DFT results

At the LDA (VWN) level, orthorhombic Ti2N2ClBr (#25) shows a computed min. direct gap of 0.504 eV.
At the HSE06@PBE level, hexagonal WMo3O8 (#187) ([1-100] axis strained uniaxially by +2%) shows a computed min. direct gap of 1.913 eV.
According to GW (G0W0 from LDA), 1T-SnSSe ((0001) plane strained biaxially by +0.75%) has a computed min. direct gap of 1.603 eV.
At the HSE06@PBE level, ZrGe3O8 (C222) shows a computed min. direct gap of 4.303 eV.
At the B3LYP level, CdHgSe2 (P-4m2) (at 1 GPa) shows a computed min. direct gap of 1.056 eV.
At the PBE level, monoclinic MgZnW2O8 (#3) ([001] axis strained uniaxially by +1%) shows a computed min. direct gap of 3.169 eV.
At the HSEsol level, BaSrTiPbO6 (Pmm2) (+0.8% biaxial strain in the (001) plane) shows a computed min. direct gap of 3.011 eV.
According to PBEsol, InGa2BN4 (P3m1) has a computed min. direct gap of 0.947 eV.